Simulation summary

K_i in amorphous Ta50C25N25, seeded in the largest open-volume sites and relaxed, site-averaged | DFT-r2SCAN (remark: a learned potential made the glass) | q_Bader(K) at the lowest-barrier saddle point: 0.59 e | QTAIM atomic volume of K at the saddle point of the hop with the smallest migration barrier: 13.6 Å^3 | μ(K) at the saddle point, lowest-barrier hop: 0 Bohr magnetons | nearest-neighbor distance of K at the saddle point of the lowest-barrier hop: 2.39 angstrom
cubic OsAl in Pm-3m, cubic, K dopant on an Os site | DFT-r2SCAN | net Bader charge of potassium: 0.46 e | local magnetic moment on K: 0 Bohr magnetons | Ω_rel: 13.7 Å^3 | nearest K–Al separation: 2.79 angstrom | nearest K–Os separation: 3.03 angstrom